{"compound": "orthorhombic Al2TaTi", "space_group": "Cmmm", "method": "MS1", "D(E) averaged from about 0.2 eV below to about 0.2 eV above E_F [states/eV per atom]": 0.578, "⟨v_F⟩ [10⁵ m/s]": 4.562}
{"compound": "monoclinic ordered ScAl0.5In0.5O3", "space_group": "P21/c", "method": "r2SCAN+D3(BJ)", "heat of formation [eV per atom]": -3.18}
{"compound": "Ti3S2Se2Te2", "space_group": "P3m1", "method": "r2SCAN+D3(BJ)", "remark": "without LO-TO splitting", "highest-frequency Γ mode without LO–TO splitting [cm^-1]": 358}
{"compound": "ZrSn3Se8", "space_group": "P2/m", "system": "on the lattice of VSn3Se8", "method": "r2SCAN+D3(BJ)", "computed E_gap [eV]": 0.00}
{"compound": "cubic BiAgCaBa", "space_group": "F-43m", "method": "DFT-PBEsol", "Hill shear modulus [GPa]": 16.62, "Young's modulus (Voigt–Reuss–Hill average) [GPa]": 43.19, "stiffness matrix element C11 [GPa]": 62.23, "stiffness matrix element C12 [GPa]": 22.77, "stiffness matrix element C44 [GPa]": 14.81, "ν_VRH": 0.300}
{"compound": "rhombohedral SnAg2CuAu2", "space_group": "R3m", "method": "DFT-r2SCAN", "V/N [Å^3/atom]": 20.5}
{"compound": "tetragonal Rh2Ir", "space_group": "I4/mmm", "method": "DFT-r2SCAN", "intrinsic resistivity at 300 K [μΩ-cm]": 5.6}
{"compound": "rhombohedral ordered In0.4Al0.6As0.6P0.4", "space_group": "R3m", "method": "optB88-vdW", "directional harmonic mean hole mass ⟨1/m_h*⟩⁻¹ [m_0]": 0.222}
{"compound": "cubic SnCu4Mg", "space_group": "F-43m", "system": "+2% equibiaxial strain in (001)", "method": "DFT-PBEsol", "D(E) averaged from about 0.2 eV below to about 0.2 eV above E_F [states/eV per atom]": 0.158, "elastic strain energy [meV per atom]": 6.631, "avg. in-plane stress (+ = tension) [GPa]": 3.632}
{"compound": "orthorhombic Li2GeSe2Te", "space_group": "Imm2", "system": "-1.5% equibiaxial strain in (001)", "method": "DFT-PBEsol", "elastic strain energy [meV per atom]": 1.405, "avg. in-plane stress (+ = tension) [GPa]": -0.601}
{"compound": "MoAlB4", "space_group": "P6/mmm", "system": "-1.6% uniaxial strain along [1-100]", "method": "DFT-PBEsol", "unit-cell parameter a [Å]": 2.937, "c [Å]": 6.719, "ρ [g/cm³]": 5.444, "average nearest-neighbor distance ⟨d_NN⟩ [Å]": 1.924, "minimum first-shell distance around B [Å]": 1.697, "longest B–X distance (X = first-shell neighbor) [Å]": 1.708}
{"compound": "hexagonal boron nitride", "space_group": "P-6m2", "system": "uniaxially strained by -3% along [1-100]", "method": "rVV10", "lowest q = 0 optical phonon frequency ν_opt (minus sign if imaginary) [cm^-1]": 40.37}
{"compound": "rhombohedral hafnium indium carbide", "space_group": "R3m", "method": "vdW-DF-cx", "V/N [Å^3/atom]": 17.3}
{"compound": "trigonal silver dicyanamide", "method": "DFT-r2SCAN", "lowest q = 0 optical phonon frequency ν_opt (minus sign if imaginary) [cm^-1]": 11.04, "one-third of the trace of the high-frequency dielectric tensor": 3.618, "directionally averaged long-wavelength refractive index": 1.902, "birefringence (n_e − n_o)": 0.632}
{"compound": "tetragonal PbCd4S5", "space_group": "I4/mmm", "method": "DFT-PBEsol", "bulk modulus B_0 [GPa]": 75}
{"compound": "rhombohedral RbIBrCl", "space_group": "R3m", "method": "HISS", "computed E_gap [eV]": 3.42}
{"compound": "tetragonal CoIrW2", "space_group": "I4/mmm", "method": "DFT-r2SCAN", "heat of formation [eV per atom]": -0.05}
{"compound": "orthorhombic PbCuSeTe", "space_group": "Amm2", "method": "rVV10", "heat of formation [eV per atom]": -0.14}
{"compound": "cubic Nb2HfO7", "space_group": "Pa-3", "system": "at a pressure of 4 GPa", "method": "DFT-HSE06", "computed E_gap [eV]": 5.56}
{"compound": "trigonal NaGeP", "space_group": "P3m1", "method": "DFT (LDA)", "bulk modulus B_0 [GPa]": 44}
{"compound": "tetragonal ordered Mg0.5Cd0.25Zn0.25O", "space_group": "P4mm", "system": "-1.5% equibiaxial strain in (001)", "method": "DFT-r2SCAN", "elastic strain energy [meV per atom]": 2.668, "avg. in-plane stress (+ = tension) [GPa]": -2.561}
{"compound": "FeInF6", "space_group": "R-3", "method": "DFT-HSE06", "remark": "not the ground state", "V/N [Å^3/atom]": 14.9}
{"compound": "orthorhombic Sn2Pd2CuAg3", "space_group": "Amm2", "method": "DFT-r2SCAN", "intrinsic resistivity at 300 K [μΩ-cm]": 16.0}
{"compound": "Co2PtNiAl2", "space_group": "P4mm", "method": "BEEF-vdW", "V/N [Å^3/atom]": 12.4}